Computed values

Formula  Space group  Case  Method  Remark  Highest zone-center phonon frequency [cm-1]
BaRh3B2  No. 191  +2% biaxial strain in the (0001) plane, other dimensions held  SevenNet-0 (machine-learned potential)  without LO-TO splitting  417
CN6O  Pnma  at 8 GPa  rVV10  without LO-TO splitting  2216